Within PBEsol on HSE06 geometries, the Sn–N complex (Sn_{Ga}–N_{O}) in InGaZnO4 in P2/m, #10 (Ga and Zn ordered in rows, charge +1, spin 1/2, on the O site with 2 Ga and 2 Zn at a mean 2.03 Å, about C1 symmetry, nucleus: Zn with 3 O at 1.95 to 1.99 Å and 1 N at 1.98 Å, 1.98 Å from the atom with the most spin) is found to have a CQ(⁶⁷Zn) of 9.68 MHz and a spin-up minus spin-down electron count in the atom's Voronoi cell of 0.015 electrons.

A Zn atom (bonded to 4 O at 1.93 to 2.06 Å) in amorphous oxide with a metal composition of In:Ga:Zn = 1:3:6 (defect-free, quenched sample 3) was studied in r2SCAN (remark: such values missed their lab check; a learned potential made the glass), where its ⁶⁷Zn quadrupolar coupling constant C_Q equals 27.0 MHz and its quadrupolar asymmetry equals 0.47.

the conversion of adsorbed CCHCHC(CH)CHC and adsorbed oxygen into adsorbed CCHCHC(C)CHC and adsorbed OH on Ru(0001) was studied in RPBE//rev-vdW-DF2, where its barrier height from the separately adsorbed reactants equals 1.58 eV.

Within ωB97M-V/SMD//B3LYP-D4, H3O⁺-mediated Si–N hydrolysis in the SiN_x cluster model Si(OH)3-NHSi(OH)3 in aqueous acid (3 further explicit waters, etchant at 1 mol/L, associative path) (remark: this method missed its lab check) is found to have a free energy of the pre-reaction complex with respect to the isolated reactants at 25 °C of 19.0 kJ/mol, a free energy of the Si–O bond-forming transition state TS1 relative to the isolated reactants at 25 °C of 38.4 kJ/mol, a relative Gibbs energy of the intermediate adduct (25 °C, separated reactants taken as zero) of 25.5 kJ/mol, a ΔG(TS2, Si–N cleavage + H transfer) vs. separated reactants at 25 °C of 36.0 kJ/mol and a ΔG(separated reactants → product complex) at 25 °C of -35.4 kJ/mol.

An O atom (bonded to 4 In; 2.70 Å from the defect) at interstitial H (charge -1; as a hydroxyl; nearest metals In at 2.5 Å, Ga at 2.5 Å, In at 2.6 Å, In at 2.6 Å and In at 2.9 Å) in a-In-Ga-O (cation ratio In:Ga = 2:1) was studied in r2SCAN (remark: not checked against measurements; a learned potential made the glass; it may ionize in a larger cell; metals trap two of the electrons, and in HSE06 such forms are almost never as stable as charge +1; includes a lasting rearrangement of the glass; without the cell's charged background, about 0.2 eV higher per unit of positive charge; with the core hole its sign may differ), where its initial-state O 1s core-level binding energy shift relative to the O average in the defect-free film equals -0.47 eV and its O 1s binding energy shift in the initial-state approximation, relative to the same atom without the defect equals -0.26 eV.

Within LAK on r²SCAN geometries, an In atom (bonded to 6 O; to 5 O without the defect; 3.20 Å from the defect) at interstitial H (charge -1; as H on metal; nearest metals Zn at 1.6 Å, In at 1.9 Å, Zn at 2.4 Å, Zn at 2.7 Å and In at 2.8 Å) in a-In-Zn-O (cation ratio In:Zn = 1:1) (remark: such values missed their lab check, which had only other elements; a learned potential made the glass; usually not the lowest form at this charge) is found to have a ¹¹⁵In NQCC (C_Q) of -186 MHz.

Within PBEsol, the W/Mo(4 ML)/W heterostructure with all layers bcc (110) (listed from the bottom up, strained by up to 0.4%, close-packed rows parallel) (remark: the same calculation in r2SCAN missed its lab check; an idealized interface) is found to have a work of adhesion between the Mo and the upper W of 6.71 J/m2.

F atom elimination from SnH2F2 upon gas-phase electron capture to leave the SnH2F⁻ anion was studied in ωB97M-V//ωB97X-D3(BJ) (remark: not checked against measurements), where its 0 K thermochemical threshold energy equals 2.68 eV.

Within rev-vdW-DF2 on r²SCAN+rVV10 geometries, the reaction Si-N + NH3 → Si-NH2 + H-N of one molecule with one Si-N bond in hydrogenated amorphous silicon carbonitride (SiCN:H) with 21% H (modelled as Si46N32C26H28) (at the bond with the lowest transition state found) (remark: barely checked against measurements; the glass is a bond-switching model; this glass's gap and easiest reactions may be those of defects; probably about 0.2 eV too low, to judge by coupled cluster on molecules; the molecule may have easier ways to react) is found to have a barrier to reaction from the molecule's energetically most favourable state beside the bond of 0.27 eV.

The nearest metal to an H on metal at interstitial H (charge -1) in amorphous oxide with a metal composition of In:Ga:Zn = 3:1:1 was studied in r2SCAN (remark: such values missed their lab check, which had only other elements; a learned potential made the glass; most sites include a lasting rearrangement of the glass; most sites probably have a lower form), where its absolute value of C_Q(¹¹⁵In), averaged over 10 In-occupied sites equals 286 MHz, its unsigned quadrupolar coupling C_Q of the ¹¹⁵In nucleus, lowest value among 10 sites where the species is In equals 166 MHz, its max. absolute ¹¹⁵In QCC (C_Q, 10 In sites) equals 434 MHz, its SD (1σ) of abs(C_Q) for ¹¹⁵In over 10 In sites equals 81 MHz, its size of the quadrupole coupling C_Q of ¹¹⁵In (mean over the 3 sites where it's bonded to 4 O and 1 H) equals 303 MHz and its size of the quadrupole coupling C_Q of ¹¹⁵In (mean over the 7 sites where it's bonded to 5 O and 1 H) equals 279 MHz.

Co(CH3NC(CH2)NCH3)* on Si-terminated CoSi2(111) was studied in r²SCAN+rVV10//rev-vdW-DF2 (remark: the same calculation in rev-vdW-DF2 missed its lab check), where its energy of formation from Co(s), CH4(g), NH3(g) and H2(g) equals 4.23 eV.

amorphous W36Si14N50 with one W atom replaced by Si (mean over sites) was studied in r2SCAN (remark: not checked against measurements; a learned potential made the glass; the glass settled further at some sites), where its substitutional formation energy referenced to bulk Si and bulk W equals -0.28 eV.

the aq. reaction producing GeH3(OH) + GeCl3(OH) from HCl + GeCl2(OH)(OGeH3) (undissociated molecules at 1 mol/L in pure water, no explicit solvent) was studied in ωB97M-V/SMD//B3LYP-D4 (remark: checked against only a few measurements), where its reaction free energy at 25 °C equals -19.1 kJ/mol and its reaction energy (electronic, no ZPE or thermal corrections) equals -16.2 kJ/mol.

Within r2SCAN, heavily doped GaAs (F-43m) with 3.12% substitution of Ga by Si ([Si] = 6.9×10²⁰ cm⁻³) (periodic array of neutral dopants, at the undoped r2SCAN lattice, no spin-orbit coupling) (remark: not checked against measurements; the sampled k-points may miss some valleys) is found to have an εF − εc for the undoped host with a jellium background at matched electron concentration of 0.744 eV.

An O atom (bonded to 3 In; 2.93 Å from the defect) at an O vacancy holding one H (charge +1; as H on metal; the missing O was bonded to 4 In; nearest metals In at 2.1 Å, In at 2.2 Å, In at 2.3 Å, In at 3.0 Å and Ga at 3.3 Å) in amorphous In-Ga oxide (In:Ga = 3:1) was studied in r2SCAN (remark: such values missed their lab check; a learned potential made the glass), where its C_Q (e²qQ/h) of ¹⁷O equals 4.83 MHz and its quadrupolar asymmetry equals 0.72.

The 1/2⟨110⟩{001} edge dislocation in AlP in F-43m, #216 (Burgers vector 1/2⟨110⟩, line along ⟨110⟩, glide plane (001), core structure: 5/7 ring, dipole array with cores 19 Å apart) was studied in r2SCAN (remark: not checked against measurements; the crystal between the cell's cores is strongly sheared), where its mean core energy of the Al and P cores for a core radius of one Burgers vector equals 0.389 eV/Å, its average dislocation energy per unit length for the aluminum and phosphorus cores, core and elastic terms included equals 1.252 eV/Å, its Kb²/4π equals 0.559 eV/Å and its excess volume per unit length, mean of the Al and P cores equals 1.8 Å³/Å.

Within ωB97M(2) with measured sublimation enthalpies, the reaction Pt(MeCp)(CH3)3(g) + H2(g) → Pt(s) + cyclo[C(CH2)CHCHCHCH](g) + 3 CH4(g) (remark: the same calculation in ωB97M-V missed its lab check) is found to have a 298 K reaction enthalpy of -1.86 eV.

Within scalar-relativistic LDA, the Cl + Cr system (two neutral atoms in free space) (lowest electronic state found, relative to the separate atoms) (remark: not checked against measurements) is found to have a pair interaction energy at an interatomic distance of 1.1 Å of 41.17 eV, a pair interaction energy at an interatomic distance of 1.2 Å of 25.83 eV, a pair interaction energy at an interatomic distance of 1.3 Å of 15.44 eV, a pair interaction energy at an interatomic distance of 1.4 Å of 8.452 eV, a pair interaction energy at an interatomic distance of 1.5 Å of 3.576 eV and a pair interaction energy at an interatomic distance of 1.6 Å of 0.300 eV.

Within transition-state theory on PBEsol, a single W adatom on W(110) with Mn in a quarter of its top layer (remark: not checked against measurements; the added element's arrangement is assumed; the prefactor is assumed, and may be tenfold off) is found to have a rate per path of the adatom exchange mechanism with a surface-layer atom at 25 °C of 1.1e-20 s⁻¹, a rate per path of the adatom exchange mechanism with a surface-layer atom at 100 °C of 3.3e-14 s⁻¹, a rate per path of the adatom exchange mechanism with a surface-layer atom at 250 °C of 8.3e-07 s⁻¹ and a rate per path of the adatom exchange mechanism with a surface-layer atom at 400 °C of 0.011 s⁻¹.

Within r²SCAN+rVV10, Ge-substituted ZrO2 with the tetragonal P42/nmc structure and an Ge cation fraction of 6.25% (clamped to the polar phase's (111) plane at -3% biaxial strain, in its own lowest orientation, one quasi-random Zr30Ge2O64 cell) (remark: the tetragonal cell is distorted, and is tetragonal only on average) is found to have a mean Born effective charge on Ge atoms of 3.97 e, a mean Born effective charge on Zr atoms of 5.36 e and a mean Born effective charge on O atoms of -2.64 e.

An O atom (neighbours Zn at 1.96 Å (which has 5 O), In at 2.05 Å (5 O), In at 2.07 Å (5 O)) in amorphous oxide with a metal composition of In:Ga:Zn = 3:1:2 (defect-free, quenched sample 4, 1 eV broadening, energy scale calibrated to ZnO's measured peak) was studied in r²SCAN with half a core hole (remark: such values missed their lab check; a learned potential made the glass), where its E_onset (O K-edge, σ = 0.25 Mb) equals 530.82 eV, its O K-edge absorption centroid position in the 528–548 eV window equals 538.64 eV, its location of the 1st of 3 maxima in the O K-edge absorption cross-section equals 535.1 eV, its O K-edge XAS peak position (peak 2 of 3) equals 539.6 eV and its oxygen K-edge NEXAFS peak position (3rd peak out of 3) equals 547.0 eV.

w-AlN:Lu with Lu at 33.3% of cation sites ((0001) film at +2% biaxial strain, one quasi-random Al32Lu16N48 cell) was studied in HSE06 on r²SCAN+rVV10 geometries (remark: this method missed its lab check), where its theoretical band-gap energy (counting any defect levels) equals 4.1 eV.

the CH3/ZrSi2(021) adlayer (Si-terminated substrate, axes c < a < b) (0.92 nm² cell) was studied in r²SCAN+rVV10//rev-vdW-DF2 (remark: not checked against measurements), where its mean adsorption energy per adsorbate at 1.1 per nm² (negative values mean binding) equals -2.79 eV, its mean adsorption energy per adsorbate at 2.2 per nm² (negative values mean binding) equals -2.74 eV, its mean adsorption energy per adsorbate at 3.3 per nm² (negative values mean binding) equals -2.64 eV, its mean adsorption energy per adsorbate at 5.5 per nm² (negative values mean binding) equals -2.41 eV, its mean adsorption energy per adsorbate at 6.6 per nm² (negative values mean binding) equals -2.31 eV and its mean adsorption energy per adsorbate at 7.6 per nm² (negative values mean binding) equals -2.16 eV.

an isolated pair of neutral Nb and Re atoms (lowest electronic state found, relative to the separate atoms) was studied in scalar-relativistic PBE0 (remark: not checked against measurements; lacks spin-orbit coupling, which matters here), where its pair interaction energy at an interatomic distance of 1.1 Å equals 129.2 eV, its pair interaction energy at an interatomic distance of 1.2 Å equals 75.67 eV, its pair interaction energy at an interatomic distance of 1.3 Å equals 42.84 eV, its pair interaction energy at an interatomic distance of 1.4 Å equals 22.66 eV, its pair interaction energy at an interatomic distance of 1.5 Å equals 10.46 eV and its pair interaction energy at an interatomic distance of 1.6 Å equals 3.310 eV.

Within DD-r²SCAN, substitutional C on the O site in α-quartz SiO2 in P3221, #154 (in its lowest form at each charge) (remark: the supercell may bias an open shell's anisotropy; not checked against measurements) is found to have a ∂E^f/∂ε_biax, (001) plane, tensile ε > 0, q = -1, EF = VBM of -53 meV/%, a strain derivative of the defect formation energy for uniaxial stress along [100] (tensile strain positive), charge state -1, EF at the VBM, minimum over defect orientations of -43 meV/% and a maximum strain derivative of the defect formation energy over orientations, uniaxial tension along [100], charge state -1, Fermi level at the VBM of -7 meV/%.

The band of the antisymmetric Si-N stretch of NH bonded to two Si (one mode per cell) at the reacting site before the step N-H* + Hf(OMe)4 → N-Hf(OMe)3* + MeOH on β-Si3N4(0001) with surface densities of 6.0 nm⁻² for NH2 and 6.0 nm⁻² for NH (1.5 nm² cell) was studied in r²SCAN+rVV10, where its ⟨d⟩ of the stretching bonds equals 1.709 angstrom and its bond-parallel Cartesian force constant k∥ between the two bonded atoms equals 20.4 eV/Å².

the gas-phase reaction WF6 + Si(NH2)(OSiH3)3 → W(NHSi(OSiH3)3)F5 + HF (second reactant: a molecular model of an amino group on oxide; surface modeled: silicon oxynitride) was studied in transition-state theory with Eckart tunneling on PBE0-D3(BJ)//ωB97X-D3(BJ) (remark: not checked against measurements), where its log10 of the high-pressure-limit rate constant (cm³ molecule⁻¹ s⁻¹) at 100 °C equals -28.8, its log10 of the high-pressure-limit rate constant (cm³ molecule⁻¹ s⁻¹) at 200 °C equals -26.2, its log10 of the high-pressure-limit rate constant (cm³ molecule⁻¹ s⁻¹) at 300 °C equals -24.5 and its log10 of the high-pressure-limit rate constant (cm³ molecule⁻¹ s⁻¹) at 400 °C equals -23.3.

Ge on Ga's site in CuAu-ordered GaAlAs2 in P-4m2 (an ordered alloy) was studied in DD-RSH-CAM (remark: a lower state may be missing; a further charge may be stable; this method missed its lab check), where its highest stable defect charge state equals 1 e and its lower end of the stable charge-state range equals -1 e.

Within optB88-vdW//rev-vdW-DF2, the reaction SiCl2I2* → SiCl2I* + I* on Si-terminated IrSi(011) (axes b < a < c) (remark: not checked against measurements) is found to have a ΔE_rxn (species adsorbed separately) of -1.74 eV.

an antiparallel-stacked ZrSe2 bilayer in the AbC AcB configuration (under a vertical pressure of 2 GPa, sites lettered from the bottom, anions in capitals) was studied in rev-vdW-DF2 (remark: not checked against measurements), where its change in electrostatic potential from the bottom vacuum to the top vacuum equals 103.8 mV, its interlayer shear mode of rigid layers equals 18.6 cm^-1, its rigid-layer LBM frequency equals 44.6 cm^-1 and its interlayer electrostatic potential difference (top minus bottom, averaged over each layer's atoms) equals 85.3 mV.

Within ωB97M-V//ωB97X-D3(BJ), the gas-phase dissociative ionization e⁻ + nOctSH → CH3CH2CH2CH2CH2CH2CH2CH2S⁺ (rearranged) + H + 2 e⁻ (parent molecule: 1-octanethiol) (remark: not checked against measurements) is found to have a 0 K thermochemical threshold energy of 10.20 eV.

the gas-phase reaction PdI2 → PdI + I was studied in PBE0-D3(BJ) (remark: not checked against measurements), where its bond dissociation enthalpy at 298 K equals 168.1 kJ/mol and its reaction entropy at 298 K and 1 bar equals 116 J/(mol K).